Calculated properties

amorphous In2O3, O atom (bonded to 3 In; 3.45 Å from the defect) at an O vacancy holding two H (charge +2; as one H on metal and a hydroxyl; the missing O was bonded to 4 In; nearest metals In at 2.1 Å, In at 2.5 Å, In at 2.8 Å, In at 2.9 Å and In at 3.5 Å) by HSE06 on r2SCAN geometries (remark: such values missed their lab check; a learned potential made the glass) => quadrupole coupling C_Q of ¹⁷O 5.15 MHz
melt-quenched amorphous InGaZnO<sub>4</sub> (quench rate 270 K/ps), O atom (bonded to 1 In and 2 Ga; 3.65 Å from the defect) at interstitial H (charge -1; as H on metal; nearest metals In at 1.8 Å, In at 1.9 Å, In at 2.6 Å, Zn at 3.2 Å and In at 3.6 Å) by HSE06 on r2SCAN geometries (remark: such values missed their lab check; a learned potential made the glass; usually not the lowest form at this charge) => quadrupole coupling C_Q of ¹⁷O 5.49 MHz
amorphous oxide with a metal composition of In:Ga:Zn = 5:1:6, O atom (bonded to 1 Ga and 3 Zn; 2.73 Å from the defect) at an O vacancy holding two H (charge +2; as one H on metal and a hydroxyl; the missing O was bonded to 2 In and 1 Ga; nearest metals Ga at 1.7 Å, In at 2.1 Å, Zn at 3.2 Å, In at 3.3 Å and Zn at 3.4 Å) by LAK on r2SCAN geometries (remark: such values missed their lab check; a learned potential made the glass) => quadrupole coupling C_Q of ¹⁷O 4.05 MHz
amorphous oxide with a metal composition of In:Ga:Zn = 1:1:2, O atom (bonded to 2 In and 2 Zn; 3.65 Å from the defect) at an O vacancy (charge 0; the missing O was bonded to 3 In and 1 Zn; nearest metals In at 1.8 Å, Zn at 1.8 Å, In at 2.2 Å, In at 2.9 Å and Zn at 3.7 Å) by HSE06 on r2SCAN geometries (remark: such values missed their lab check; a learned potential made the glass) => quadrupole coupling C_Q of ¹⁷O -3.12 MHz
amorphous oxide with a metal composition of In:Ga:Zn = 1:3:2, O atom (bonded to 2 Ga and 1 Zn; 3.30 Å from the defect) at an O vacancy holding two H (charge +2; as one H on metal and a hydroxyl; the missing O was bonded to 1 Ga and 3 Zn; nearest metals Ga at 1.7 Å, Zn at 2.1 Å, Zn at 2.2 Å, Zn at 2.7 Å and Ga at 3.0 Å) by LAK on r2SCAN geometries (remark: such values missed their lab check; a learned potential made the glass; includes a lasting rearrangement of the glass) => quadrupole coupling C_Q of ¹⁷O 4.71 MHz
amorphous In-Ga-Zn oxide (In:Ga:Zn = 2:2:1), O atom (bonded to 2 In, 1 Ga and 1 Zn at 1.86 to 2.26 Å), defect-free, quenched sample 5 by HSE06 on r2SCAN geometries (remark: such values missed their lab check; a learned potential made the glass) => quadrupole coupling C_Q of ¹⁷O -4.83 MHz
non-crystalline In-Zn oxide of metal composition In:Zn = 1:2, O atom (bonded to 2 In and 2 Zn at 1.96 to 2.46 Å), quenched sample no. 2, free of defects by LAK on r2SCAN geometries (remark: such values missed their lab check; a learned potential made the glass) => quadrupole coupling C_Q of ¹⁷O 3.24 MHz
amorphous oxide with a metal composition of In:Ga:Zn = 2:3:1, O atom (bonded to 1 In, 1 Ga and 1 Zn; 2.74 Å from the defect) at an O vacancy holding one H (charge +1; as H on metal; the missing O was bonded to 1 In, 2 Ga and 1 Zn; nearest metals Ga at 2.0 Å, Ga at 2.2 Å, Zn at 2.2 Å, In at 2.6 Å and Ga at 2.9 Å) by LAK on r2SCAN geometries (remark: such values missed their lab check; a learned potential made the glass; includes a lasting rearrangement of the glass) => quadrupole coupling C_Q of ¹⁷O 5.53 MHz
amorphous oxide with a metal composition of In:Ga:Zn = 4:1:1, O atom (bonded to 4 In; 3.76 Å from the defect) at interstitial H (charge -1; as a hydroxyl; nearest metals In at 2.6 Å, In at 2.6 Å, Zn at 2.7 Å, In at 2.8 Å and In at 2.8 Å) by DFT-r2SCAN (remark: such values missed their lab check; a learned potential made the glass; metals trap two of the electrons, and in HSE06 such forms are almost never as stable as charge +1; the sign means little, as η is near 1) => quadrupole coupling C_Q of ¹⁷O -1.35 MHz, field-gradient asymmetry η 1
amorphous oxide with a metal composition of In:Ga:Zn = 1:1:4, O atom (bonded to 1 Ga and 3 Zn; 3.31 Å from the defect) at an O vacancy holding one H (charge -1; as H on metal; the missing O was bonded to 1 In, 1 Ga and 2 Zn; nearest metals Zn at 1.6 Å, In at 1.6 Å, Zn at 2.1 Å, Zn at 2.4 Å and Ga at 2.9 Å) by HSE06 on r2SCAN geometries (remark: such values missed their lab check; a learned potential made the glass; it may ionize in a larger cell; metals trap two of the electrons, and in HSE06 such forms are almost never as stable as charge +1; the sign means little, as η is near 1) => quadrupole coupling C_Q of ¹⁷O -2.31 MHz
amorphous oxide with a metal composition of In:Ga:Zn = 1:3:6, O atom (neighbours Ga at 1.92 Å (which has 4 O), Zn at 2.02 Å (4 O), Zn at 2.02 Å (4 O), Zn at 2.11 Å (4 O); 2.99 Å from the defect) at interstitial H (charge -1; as H on metal; nearest metals Zn at 1.6 Å, Zn at 1.7 Å, Ga at 2.3 Å, Zn at 2.9 Å and Zn at 3.0 Å) by HSE06 on r2SCAN geometries (remark: such values missed their lab check; a learned potential made the glass; usually not the lowest form at this charge) => quadrupole coupling C_Q of ¹⁷O 3.20 MHz, field-gradient asymmetry η 0.84
non-crystalline Ga-Zn oxide of metal composition Ga:Zn = 5:1, O atom (bonded to 3 Ga; 3.88 Å from the defect) at interstitial H (charge -1; as H on metal; nearest metals Ga at 1.7 Å, Ga at 2.0 Å, Ga at 2.5 Å, Zn at 2.9 Å and Ga at 3.1 Å) by LAK on r2SCAN geometries (remark: such values missed their lab check; a learned potential made the glass; usually not the lowest form at this charge) => quadrupole coupling C_Q of ¹⁷O 5.14 MHz
non-crystalline Ga-Zn oxide of metal composition Ga:Zn = 1:5, O atom (bonded to 1 Ga and 3 Zn; 3.52 Å from the defect) at an O vacancy holding one H (charge +1; as H on metal; the missing O was bonded to 1 Ga and 2 Zn; nearest metals Ga at 1.9 Å, Zn at 2.0 Å, Zn at 2.6 Å, Zn at 2.8 Å and Zn at 2.9 Å) by HSE06 on r2SCAN geometries (remark: such values missed their lab check; a learned potential made the glass; includes a lasting rearrangement of the glass) => quadrupole coupling C_Q of ¹⁷O -3.30 MHz
amorphous In-Ga-Zn oxide (In:Ga:Zn = 2:1:3), O atom (bonded to 1 In, 1 Ga and 2 Zn; 2.79 Å from the defect) at an O vacancy holding two H (charge 0; as two H on metals; the missing O was bonded to 1 In, 1 Ga and 2 Zn; nearest metals Ga at 1.9 Å, Zn at 2.1 Å, Zn at 2.1 Å, In at 2.4 Å and Zn at 3.3 Å) by HSE06 on r2SCAN geometries (remark: such values missed their lab check; a learned potential made the glass) => quadrupole coupling C_Q of ¹⁷O -4.43 MHz
non-crystalline In-Zn oxide of metal composition In:Zn = 5:1, O atom (bonded to 4 In; 2.85 Å from the defect) at an O vacancy (charge 0; the missing O was bonded to 3 In and 1 Zn; nearest metals In at 1.8 Å, Zn at 2.4 Å, In at 2.6 Å, In at 2.7 Å and In at 3.0 Å) by LAK on r2SCAN geometries (remark: such values missed their lab check; a learned potential made the glass; it may ionize in a larger cell) => quadrupole coupling C_Q of ¹⁷O -0.65 MHz
non-crystalline Ga-Zn oxide of metal composition Ga:Zn = 1:1, O atom (bonded to 2 Ga; to 2 Ga and 1 Zn without the defect; 2.91 Å from the defect) at an O vacancy (charge +2; the missing O was bonded to 2 Ga and 2 Zn; nearest metals Ga at 2.5 Å, Zn at 2.6 Å, Zn at 3.0 Å, Ga at 3.1 Å and Zn at 3.1 Å) by HSE06 on r2SCAN geometries (remark: such values missed their lab check; a learned potential made the glass) => quadrupole coupling C_Q of ¹⁷O -5.39 MHz
non-crystalline In-Zn oxide of metal composition In:Zn = 1:3, O atom (bonded to 3 In and 2 Zn; 2.60 Å from the defect) at an O vacancy holding two H (charge 0; as two H on metals; the missing O was bonded to 1 In and 3 Zn; nearest metals Zn at 2.1 Å, Zn at 2.1 Å, Zn at 2.3 Å, In at 2.3 Å and Zn at 3.2 Å) by DFT-r2SCAN (remark: such values missed their lab check; a learned potential made the glass) => quadrupole coupling C_Q of ¹⁷O -1.48 MHz, field-gradient asymmetry η 0.78
non-crystalline In-Ga oxide of metal composition In:Ga = 3:1, O atom (of a hydroxyl; neighbours In at 2.14 Å (which has 5 O), In at 2.21 Å (5 O), In at 2.54 Å (6 O); H at 1.002 Å; 1.0 Å from the defect) at interstitial H (charge -1; as a hydroxyl; nearest metals In at 2.4 Å, In at 2.5 Å, In at 2.6 Å, Ga at 2.9 Å and In at 2.9 Å) by DFT-r2SCAN (remark: such values missed their lab check; a learned potential made the glass; it may ionize in a larger cell; metals trap two of the electrons, and in HSE06 such forms are almost never as stable as charge +1) => quadrupole coupling C_Q of ¹⁷O 4.66 MHz, field-gradient asymmetry η 0.60
amorphous oxide with a metal composition of In:Ga:Zn = 3:1:2, O atom (bonded to 3 In; to 3 In and 1 Zn without the defect; 3.44 Å from the defect) at interstitial H (charge -1; as a hydroxyl; nearest metals Zn at 2.4 Å, Zn at 2.4 Å, Zn at 2.5 Å, In at 2.8 Å and In at 2.9 Å) by HSE06 on r2SCAN geometries (remark: such values missed their lab check; a learned potential made the glass; metals trap two of the electrons, and in HSE06 such forms are almost never as stable as charge +1; the sign means little, as η is near 1) => quadrupole coupling C_Q of ¹⁷O 4.29 MHz
non-crystalline In-Zn oxide of metal composition In:Zn = 1:1, O atom (bonded to 3 In and 1 Zn; 3.66 Å from the defect) at interstitial H (charge -1; as a hydroxyl; nearest metals In at 2.3 Å, In at 2.7 Å, Zn at 2.8 Å, In at 2.8 Å and Zn at 3.0 Å) by HSE06 on r2SCAN geometries (remark: such values missed their lab check; a learned potential made the glass; it may ionize in a larger cell; metals trap two of the electrons, and in HSE06 such forms are almost never as stable as charge +1; includes a lasting rearrangement of the glass) => quadrupole coupling C_Q of ¹⁷O 2.54 MHz
non-crystalline In-Ga oxide of metal composition In:Ga = 1:1, O atom (bonded to 3 Ga; 3.48 Å from the defect) at an O vacancy holding two H (charge +2; as one H on metal and a hydroxyl; the missing O was bonded to 1 In and 2 Ga; nearest metals In at 2.0 Å, Ga at 2.2 Å, Ga at 2.2 Å, Ga at 3.2 Å and In at 3.3 Å) by LAK on r2SCAN geometries (remark: such values missed their lab check; a learned potential made the glass; the structure isn't a minimum in HSE06) => quadrupole coupling C_Q of ¹⁷O 5.53 MHz
amorphous oxide with a metal composition of In:Ga:Zn = 10:1:1, O atom (neighbours Zn at 1.95 Å (which has 4 O), In at 2.13 Å (4 O), In at 2.17 Å (5 O), In at 2.29 Å (5 O); 2.46 Å from the defect) at an O vacancy holding one H (charge +1; as H on metal; the missing O was bonded to 3 In; nearest metals In at 1.8 Å, In at 2.2 Å, In at 2.3 Å, In at 3.2 Å and In at 3.6 Å) by LAK on r2SCAN geometries (remark: such values missed their lab check; a learned potential made the glass) => quadrupole coupling C_Q of ¹⁷O 1.91 MHz, field-gradient asymmetry η 0.08
amorphous oxide with a metal composition of In:Ga:Zn = 3:1:1, O atom (bonded to 3 In; 3.35 Å from the defect) at interstitial H (charge -1; as H on metal; nearest metals In at 2.0 Å, In at 2.0 Å, In at 2.8 Å, In at 2.9 Å and In at 3.0 Å) by DFT-r2SCAN (remark: such values missed their lab check; a learned potential made the glass; usually not the lowest form at this charge; includes a lasting rearrangement of the glass) => quadrupole coupling C_Q of ¹⁷O 5.30 MHz, field-gradient asymmetry η 0.33
amorphous oxide with a metal composition of In:Ga:Zn = 1:4:1, O atom (bonded to 1 In and 2 Ga; 3.59 Å from the defect) at an O vacancy (charge +2; the missing O was bonded to 3 Ga; nearest metals Ga at 1.8 Å, Ga at 2.1 Å, Ga at 2.3 Å, In at 2.8 Å and Ga at 3.3 Å) by DFT-r2SCAN (remark: such values missed their lab check; a learned potential made the glass; includes a lasting rearrangement of the glass) => quadrupole coupling C_Q of ¹⁷O 5.33 MHz, field-gradient asymmetry η 0.24